Calculated properties

half-Heusler NbIrGe [No. 216]
functional: DFT (PBEsol)
remark: without LO-TO splitting
ω_max(Γ): 222 cm-1

tetragonal zircon BiVO4 [I41/amd], +1.5% uniaxial strain along [001]
functional: revTPSS
calculated band-gap energy: 2.51 eV

TiSi2C3 [P3m1], -3% uniaxial strain along [0001]
functional: PBEsol+DMFT
maximum long-time d-shell magnetic moment in the paramagnetic phase: 0.042 μB
largest equal-time local magnetic moment of any d shell: 1.464 μB

wurtzite-derived Mg2PN3, +0.5% [001] uniaxial strain
functional: r2SCAN+D3(BJ)
lowest zone-center optical phonon frequency (negative if imaginary): 241.4 cm-1
relative permittivity ε_r (electronic contribution, averaged over directions): 3.958
orientationally averaged refractive index in the long-wavelength limit: 1.990

Ca2CuZn3 [No. 166]
functional: HSE06 hybrid DFT
volume per atom: 20.1 Å^3/atom

Pt3TeS5 [No. 8]
functional: r2SCAN+D3(BJ)
volume per atom: 19.8 Å^3/atom

TaNbCN [No. 51]
functional: PET-OMat-S (machine-learned potential)
heat of formation: -0.82 eV per atom

SrTaP2O8 [C2/m], +1% biaxial strain in the (001) plane
functional: DFT (PBEsol)
remark: without LO-TO splitting
ω_max(Γ): 1174 cm-1

LiHg2AlSe4 [No. 82], +2% (110) biaxial strain
functional: PET-MAD-S 1.6+D3(BJ) (machine-learned potential)
E(ε) − E(0): 5.281 meV per atom
average of the two in-plane principal stresses (tension taken as positive): 1.598 GPa

NaTlFe2O4 [No. 5]
functional: PBE0
calculated band-gap energy: 3.91 eV

Ca4Cu [No. 221]
functional: r2SCAN-L
volume per atom: 36.3 Å^3/atom

RbK3Na4S4 [I4mm], +1.8% shear strain between [100] and [001]
functional: DFT (PBEsol)
remark: without LO-TO splitting
ω_max(Γ): 240 cm-1

Ti6NbMoC4 [R3m]
functional: SevenNet-l3i5 (machine-learned potential)
bulk elastic modulus: 160 GPa

Zr3RhGa5 [No. 189]
functional: r2SCAN meta-GGA
volume per atom: 17.2 Å^3/atom

Au4SnSb [No. 99]
functional: r2SCAN meta-GGA
remark: doubtful: it relaxed to a cell whose proportions differ from the given one's by over 8%
heat of formation: 0.00 eV per atom

Pt3Au [No. 123]
functional: rev-vdW-DF2
density of electronic states g(E) within roughly 0.2 eV on either side of the Fermi level: 1.530 states/eV per atom
avg. Fermi velocity v_F: 3.153 10⁵ m/s